Computed values

Compound  Symmetry  Case  Theory  Result
Bi1 O2(201̄) surface  C2/c, No. 15  top layer half a plane of Bi, then 2 O  r²SCAN  energy of occupied surface states above the valence band maximum 0.76 eV; mean in-plane tensile surface stress 0.2 N/m
Al₀.₅Ir₀.₅F₃  R3̄c, No. 167  random alloy  r²SCAN  atomic volume 11 Å3/atom